Calculations on tetragonal LuNi2Si2 (space group No. 139) with GGA-PBEsol yield an atomic volume of 14.1 A^3/atom.
With LDA, we obtain for rhombohedral CuSnAsSe (space group No. 160) an atomic volume of 23.3 A^3/atom.